Computed values

With HISS, we obtain for ThSiSe (No. 139) a calculated band-gap energy of 0.00 eV.
As measured, unstrained ZnTiO3 (R-3) has a band gap of 3.1 eV. With HSE06, we obtain for LiNbO3-type ZnTiO3 (R3c) (+0.8% uniaxial strain along [1-100]) a calculated band-gap energy of 4.54 eV.
Calculations on W2Mo2S7Se (P3m1) (-1.5% biaxial strain in the (0001) plane) with SCAN+rVV10 yield a calculated band-gap energy of 1.00 eV.
Calculations on Ir₅Fe (No. 65) (+2.4% uniaxial strain parallel to [100]) with HSE06 yield a calculated band-gap energy of 0.00 eV.
Calculations on Al2SSe2 (Imm2) with evGW@r²SCAN yield a calculated band-gap energy of 4.07 eV.
Calculations on ZnHgCd₂S₄ (No. 115) with PBE0@PBE yield a calculated band-gap energy of 2.42 eV.
Calculations on ThZnLi₂Te₄ (No. 10) with HSE06 yield a calculated band-gap energy of 1.08 eV.
Calculations on ZrNaPO₅ (No. 15) with HSE06 yield a calculated band-gap energy of 5.89 eV.